Simulation summary

We ran ωB97M-V/SMD//B3LYP-D4 with no outer waters on the aqueous conversion of [Y(C2H4O7P2)(H2O)4]⁻ (capped trigonal prismatic, singlet, ligand bound by 3 phosphoryl O, protonated at alcohol O) to [Y(C2H5O7P2)(OH)(H2O)5]⁻ (square antiprismatic, singlet, ligand bound by 2 phosphoryl O, protonated at alcohol O and phosphoryl O) (balanced by liquid water; ligand, in any protonation state: 1-hydroxyethane-1,1-diphosphonate) (remark: not checked against measurements) and found that its ΔG⦵ at 25 °C is 31.4 kJ/mol.
We ran harmonic transition-state theory on optB88-vdW//rev-vdW-DF2 on the reaction SiH3N(CH3)2* → SiH2N(CH3)2* + H* on Ru/Si-terminated CsCl-type RuSi(110) precovered with 12.3 F per nm² (0.97 nm² cell) (remark: the same calculation in rev-vdW-DF2 missed its lab check on clean surfaces' barriers; the layer has a lower arrangement that the search missed; the surface itself rearranges; counts from the reactant's rearranged layer; may include a further rebuilding of the surface; any barrier to entering the layer is left out; may be too fast, as any rise to the separated fragments isn't counted) and found that its base-10 logarithm of the reaction probability per incident gas molecule at 300 °C, if not blocked by the layer is 0.0.
We ran rev-vdW-DF2 on outward migration of atomic fluorine at the aluminum-terminated (100) surface of NiAl (the most weakly bound atom of an adsorbed layer of 10.6 F atoms/nm² (7 per cell), with the others left on the surface, from its most stable site up to 2.15 Å deep to that on the surface) (remark: not checked against measurements; the saddle leads to a state with a displaced host atom; not the effective barrier, as the route passes a lower minimum that would trap the atom) and found that its saddle-point energy relative to the initial site, ZPE not included is 0.08 eV.
We ran r2SCAN + T-matrix on C on the O site in baddeleyite-type hafnia (threefold O site, charge -2) (remark: not checked against measurements; the defect's scattering is probably a little low; a charged defect's resonance can depend on the cell's size; the host's anharmonic force constants fit less well than usual) and found that its frequency of the lowest phonon-scattering resonance, sharp or broad, determined from scattering phase shifts is 8.1 THz.
We ran rev-vdW-DF2 on the surface step chd* → cyclo[CH2CHCHCHCHCH]* + H* on the Mo(110) surface carrying 5.3 preadsorbed Br per nm² (1.12 nm² cell, chd: 1,3-cyclohexadiene) (remark: the layer rearranges into a higher form than its reference, and a lower one may exist) and found that its transition-state C–H bond length for the bond being broken is 1.53 Å, its magnitude of the TS imaginary frequency with the slab atoms held fixed is 897 cm^-1, its net charge on the adsorbate at the saddle point (Bader partitioning) is -1.06 e and its change in forward activation energy on including zero-point energy is -0.13 eV.
We ran PW6B95-D3(BJ)//ωB97X-D3(BJ) on the gas-phase protolysis Sn(N(CH3)2)4 + N2H4 → Sn(N(CH3)2)3(NH2NH) + HN(CH3)2 (remark: the same calculation in ωB97M-V missed its lab check on activation energies) and found that its H(TS) − H(separated reactants) at 298 K on the singlet (S = 0) surface is 32.9 kJ/mol.
We ran HSE06 on r2SCAN geometries on an O atom (bonded to 3 In and 1 Zn; 3.10 Å from the defect) at an O vacancy (charge +2; the missing O was bonded to 2 In and 1 Ga; nearest metals Ga at 1.3 Å, In at 2.4 Å, In at 2.5 Å, Zn at 2.9 Å and In at 3.3 Å) in amorphous In-Ga-Zn oxide (In:Ga:Zn = 10:1:1) (remark: such values missed their lab check; a learned potential made the glass; includes a lasting rearrangement of the glass) and found that its ¹⁷O NMR quadrupolar coupling parameter C_Q is -2.56 MHz.
We ran LAK on r2SCAN geometries on an O atom (bonded to 3 Ga; 2.79 Å from the defect) at interstitial H (charge -1; as a hydroxyl; nearest metals Ga at 2.4 Å, Ga at 2.6 Å, Ga at 2.8 Å, Ga at 2.8 Å and Ga at 2.9 Å) in amorphous Ga2O3 (remark: such values missed their lab check; a learned potential made the glass; metals trap two of the electrons) and found that its ¹⁷O NMR quadrupolar coupling parameter C_Q is 5.87 MHz.
When an O atom (bonded to 1 In and 3 Zn; 3.74 Å from the defect) at interstitial H (charge +1; as a hydroxyl; nearest metals Zn at 2.2 Å, Zn at 2.4 Å, Zn at 2.5 Å, Zn at 2.6 Å and Zn at 3.0 Å) in amorphous InZnO_x (In/Zn = 1/5) is calculated with DFT-r2SCAN (remark: not checked against measurements; a learned potential made the glass; includes a lasting rearrangement of the glass; without the cell's charged background, about 0.2 eV higher per unit of positive charge; with the core hole its sign may differ), the O 1s XPS binding energy shift (initial-state approximation) referenced to the mean of all O sites in the defect-free film is 0.23 eV and the initial-state ΔBE(O 1s) vs. the same atom without the defect is 0.17 eV.
When Ru(dmpd)2 adsorbed on Ru(10-15) precovered with 5.9 CO per nm² (1.69 nm² cell, dmpd: 2,4-dimethylpentadienyl) is calculated with RPBE//rev-vdW-DF2 (remark: the same calculation in rev-vdW-DF2 missed its lab check on clean surfaces), the E_ad (negative = bound) is 1.39 eV.
We ran DFT-HSE06 on Mg on Si's site next to interstitial Na in alpha-quartz SiO2 (space group P3221) (charge 0, spin 1/2, about C1 symmetry, nucleus: Si with 4 O at 1.60 to 1.62 Å, 3.47 Å from the atom with the most spin) (remark: the isotropic part lacks core polarization) and found that its smallest-magnitude principal value of the ²⁹Si hyperfine tensor is 14.2 MHz, its intermediate-magnitude principal value of the ²⁹Si hyperfine tensor is 16.7 MHz and its ²⁹Si HF tensor principal value A_ii (largest in magnitude) is 17.8 MHz.
We ran RPBE on r2SCAN geometries on amorphous Ni60Nb40 with one added Ag atom (relaxed from the largest voids, mean over sites) (remark: not checked against measurements; a learned potential made the glass; other atoms move most in some hops) and found that its solution energy at the easiest hop's saddle against bulk Ag is 2.99 eV.
We ran DFT-r2SCAN on one impact of a neutral 8 eV He atom on W(100) without adsorbates (incident along the normal, on a line that passes 1.29 Å from W at the top and 1.64 Å from W at the top, slab at 0 K, at the moment of the greatest force on the projectile) (remark: not checked against measurements; one trajectory, not a mean) and found that its potential energy V (zero for the slab at rest with the projectile far away) is 3.91 eV.
When the Si-N bond-breaking reaction in wet etching of silicon nitride by aqueous F⁻ (cluster model Si(NH2)2(OH)-NHSiH3) (2 further explicit waters, etchant at 1 mol/L, an alternative to the lowest path found, associative path) is calculated with ωB97M-V/SMD//B3LYP-D4 (remark: this method missed its lab check; ωB97M-V's Si-N barriers are far below those from measured etch rates), the ΔG‡ at 25 °C (maximum rise in G from the reactants or any prior minimum) is 65.0 kJ/mol.
When aqueous-phase scission of the aluminum–nitrogen bond in Al(OH)2(H2O)-NH2 (a molecular model for AlN) by HF (3 further explicit waters, etchant at 1 mol/L, a path on which the metal first binds the new group) is calculated with ωB97M-V/SMD//B3LYP-D4 (remark: this method missed its lab check; includes the metal's uptake of water; the metal may hold too few waters), the E_elec(RC) rel. to isolated reactants is -65.8 kJ/mol, the electronic energy ΔE of transition state 1 (hydrogen transfer and Al–F bond formation) referenced to the free reactants is -32.5 kJ/mol, the reaction intermediate electronic energy (bond not yet cleaved, incoming non-water group coordinated to the metal, zero at infinitely separated reactants) is -106.5 kJ/mol, the electronic energy ΔE of the second TS (rupture of the Al–N bond) measured from the separated reactants is -57.3 kJ/mol and the ΔE_el(separated reactants → product complex) is -112.1 kJ/mol.
When an O atom (bonded to 1 In and 2 Ga; 3.39 Å from the defect) at an O vacancy holding one H (charge +1; as H on metal; the missing O was bonded to 4 Ga; nearest metals Ga at 1.9 Å, Ga at 2.1 Å, Ga at 2.5 Å, Ga at 2.7 Å and Ga at 3.0 Å) in amorphous InGaO_x (In/Ga = 1/5) is calculated with DFT-r2SCAN (remark: not checked against measurements; a learned potential made the glass; the structure isn't a minimum in HSE06; includes a lasting rearrangement of the glass; without the cell's charged background, about 0.2 eV higher per unit of positive charge; with the core hole its sign may differ), the O 1s XPS binding energy shift (initial-state approximation) referenced to the mean of all O sites in the defect-free film is 0.22 eV and the initial-state ΔBE(O 1s) vs. the same atom without the defect is 0.09 eV.
When a defect pair of a Ga antisite on the As site and a Ga antisite on the As site in ZB gallium(III) arsenide (charge 0, spin 1, about Cs symmetry, nucleus: Ga with 3 As at 2.44 to 2.45 Å and 1 Ga at 2.57 Å, 2.57 Å from the atom with the most spin, mean of 2 alike) is calculated with PBEsol on HSE06 geometries (remark: the ground state is unsure; not a gapped ground state in this method), the integrated spin magnetization in the atom's Voronoi volume is 0.173 electrons.
We ran r2SCAN-D4/SMD//B3LYP-D4 with 12 explicit outer waters on the dissociation of aqueous [Ag(CH2N5)(H2O)] into H⁺ and [Ag(CH2N5)(OH)]⁻ (ligand, in any protonation state: 5-aminotetrazolate) (remark: the same calculation in ωB97M-V/SMD missed its lab check; the method's mean absolute error on like measurements is 2.6 log units) and found that its negative base-10 logarithm of the acid dissociation constant at 25 °C is 6.9.
When the recoil ejection of Al(OH) from the surface of non-crystalline Al2O3 with OH, in reconstructed form (kick along the outward normal to the group Al(OH) as a whole, which has 3 Al-O bonds to the surface and whose Al lies 1.63 Å below the highest atom, 1.11 nm² cell at 0 K) is calculated with r2SCAN+rVV10 on r2SCAN geometries (remark: not checked against measurements; a learned potential made the glass), the frozen-fragment dissociation energy for loss of neutral Al(OH) is 12.23 eV.
When an ordered monolayer of the phosphonic acid C10H6F17O3P (R-PO(OH)2 → RPO3H* + H*, R = 1H,1H,2H,2H-perfluorodecyl, H* on a surface anion) on bare monoclinic ZrO2(001) (3.73 molecules per nm², 1 per cell) is calculated with r2SCAN+rVV10 on rev-vdW-DF2 geometries (remark: this kind of calculation missed its lab check; such changes were mostly too negative; the surface may rebuild to a lower form), the surface-dipole contribution to the work function change on coating (vacuum-level step, no band bending) is 0.45 eV.
When the F interstitial in ZB indium(III) phosphide (charge -1) is calculated with HSE06 (partly with r2SCAN force constants) + T-matrix (remark: not checked against measurements; the defect's scattering is probably a little low; a charged defect's resonance can depend on the cell's size), the frequency of the lowest phonon-scattering resonance, sharp or broad, determined from scattering phase shifts is 3.2 THz.
We ran HSE06 on r2SCAN geometries on an O atom (neighbours Ga at 1.82 Å (which has 3 O), Ga at 1.88 Å (4 O), Ga at 2.19 Å (5 O); 2.92 Å from the defect) at an O vacancy (charge +1; the missing O was bonded to 3 Ga; nearest metals Ga at 1.6 Å, Ga at 1.8 Å, Ga at 2.1 Å, In at 3.1 Å and Ga at 3.6 Å) in amorphous InGaO_x (In/Ga = 1/2) (remark: a learned potential made the glass; it may ionize in a larger cell; this form is never the stable one in HSE06) and found that its s-like net spin within the atom's PAW radius is 0.006 electrons and its p contribution to the atom's net spin in its projector augmented-wave (PAW) sphere is 0.048 electrons.
We ran DFT-PBEsol on an anatase TiO2/GeO2 (001) superlattice (5 and 1 cation planes in turn, stress-free, space group I-4m2) (remark: not checked against measurements) and found that its lowest zone-centre optical mode frequency (36-atom cell, LO–TO splitting neglected) is 50 cm^-1 and its highest optic-mode wavenumber at the Brillouin-zone centre (cell of 36 atoms, LO–TO splitting omitted) is 819 cm^-1.
When Pd_4/RuAl(110) (clean surface) (unreacted with the surface) is calculated with DFT-PBEsol (remark: the same calculation in r2SCAN+rVV10 missed its lab check), the heaped or upright form energy, taken relative to the flat-lying form is 1.63 eV.
When gaseous Sb(OMe)2 (name: dimethoxoantimony) is calculated with binary-encounter-Bethe (BEB) theory on G0W0 levels//ωB97X-D3(BJ) (remark: this method missed its lab check), the total electron-impact ionization cross section at the peak is 14.2 Å².
When a free-standing rutile (P42/mnm) TiO2(001) slab with 10 cation layers (2×2 cell, with 3 × (O added as a peroxide) on each face per 84 Å² cell) is calculated with r2SCAN+rVV10 (remark: not checked against measurements; the k-mesh can miss a band edge), the mean ionization potential (IP) of the top and bottom surfaces is 6.87 eV, the EA (average of both surfaces) is 4.71 eV and the calculated band gap (counting any surface states) is 2.15 eV.
We ran PBEsol ΔSCF on r2SCAN geometries on a defect pair of a C substitutional and a S substitutional in alpha-germanium (at the measured lattice, charge 0, atom: Ge with 1 C at 1.94 Å and 3 Ge at 2.46 to 2.51 Å, 1.9 Å from the defect) (remark: such values missed their lab check; one k-point can split like atoms by about 0.3 eV) and found that its Ge 2p core-level binding energy shift from the defect-free crystal is 0.03 eV.
When the aqueous oxidation of the Si-H bond of Si-H on the dimer of a nine-atom cage cut from Si(100) and capped with H (a cluster model of silicon) by peracetic acid (3 further explicit waters, etchant at 1 mol/L, one-step oxidation) is calculated with PBE0-D3(BJ)/SMD//B3LYP-D4 (remark: this method missed its lab check; the change with temperature is unreliable; another saddle is lower in this method), the decadic logarithm of the Eyring–Polanyi rate per bond in s⁻¹ at 80 °C with etchant at 1 mol dm⁻³ is -5.9.
We ran RPBE on rescaled r2SCAN geometries on a free-standing (001) slab, 1.84 nm thick, of palladium monosilicide (space group #62) (24 atomic layers, both faces Si-terminated and cut 0.73 Å above the next Pd layer, 300 K, current along [100]) (remark: not checked against measurements) and found that its G_ball/W is 10.0 G₀/nm, its ballistic conductance per unit cross-sectional area is 0.417 ×10¹⁵ S/m², its Sharvin conductance per unit area relative to the bulk value is 0.719 and its CRTA conductivity divided by the bulk value at identical τ is 0.572.
When the reaction Ir(C2H4)2(acac)* → Ir(CH3C(O)CC(CH3)O)(C2H4)2* + H* on Ir(211) precovered with 5.5 H per nm² (1.82 nm² cell, acac: acetylacetonate) is calculated with RPBE//rev-vdW-DF2, the E_a,app (from the gas-phase reactant) is 1.64 eV and the change in transition-state energy from the clean surface, with both energies relative to the gas is 1.53 eV.
When the reaction Al(iPr-amd)(C2H5)2* → Al(iPr-amd)(C2H5)* + C2H5* on Al-terminated Ni2Al3(10-11) (iPr-amd: N,N'-diisopropylacetamidinate) is calculated with rev-vdW-DF2, the transition-state Al–C bond length for the bond being broken is 2.33 Å, the magnitude of the TS imaginary frequency with the slab atoms held fixed is 251 cm^-1, the net charge on the adsorbate at the saddle point (Bader partitioning) is -1.95 e and the change in forward activation energy on including zero-point energy is -0.05 eV.
We ran LAK on r2SCAN geometries on magnesium-doped GaAlAs2 (P-4m2) with [Mg_Ga] = 1.4×10²¹ cm⁻³ (12.5% of that sublattice) (ordered alloy, periodic array of neutral dopants, at the undoped r2SCAN lattice, no spin-orbit coupling) (remark: the same calculation in HSE06 missed its lab check) and found that its Moss–Burstein shift from rigid-band doping of the pure host to the same hole concentration is 0.330 eV, its rigid-band optical mass of the undoped host at the same hole density is 0.526 mₑ and its unscreened intraband plasma energy ħω_p of the dopant-free host with the Fermi level rigidly shifted to the same hole density is 1.89 eV.